Computed values

atomic F adsorbed on Al-terminated D023-ZrAl3(110)
functional: RPBE//rev-vdW-DF2
remark: the same calculation in rev-vdW-DF2 missed its lab check on binding energies
ΔG_ads (harmonic approximation, 200 °C, 10 Pa): -4.27 eV
ΔG_ads (harmonic approximation, 300 °C, 10 Pa): -4.06 eV
ΔG_ads (harmonic approximation, 400 °C, 10 Pa): -3.85 eV

bare MgO(100), ordered monolayer of the alcohol C4H10O (R-OH → RO* + H*, R = butyl, H* on a surface anion), 3.25 molecules per nm², 2 per cell
functional: r²SCAN+rVV10 on rev-vdW-DF2 geometries
remark: this kind of calculation missed its lab check; such changes were mostly too negative; protons moved, so the layer isn't quite the equation's product
work function shift ΔΦ on coating (vacuum-level step, excluding band bending): 0.00 eV

reaction Ni(tmeda)(C2H5)Cl* → Ni(tmeda)(C2H4)Cl* + H* on Al-terminated Ni2Al3(10-11), tmeda: tetramethylethylenediamine
functional: r²SCAN+rVV10//rev-vdW-DF2
remark: the same calculation in rev-vdW-DF2 missed its lab check; a bond is so stretched that an adsorbate may be little more than its pieces; a pose with a barely broken bond is lower; further bonds break past the saddle
activation energy from the adsorbed reactant: 1.50 eV

zinc-blende gallium monoarsenide (space group F-43m), As_Ga-Zn_Ga pair, charge +1, atom: Zn with 4 As at 2.42 to 2.48 Å, part of the defect
functional: HSE06 ΔSCF on r²SCAN geometries
remark: such values missed their lab check, which had only other elements; one k-point can split like atoms by about 0.3 eV
Zn 2p core-level shift with respect to Zn_Ga in the -1 charge state: 0.56 eV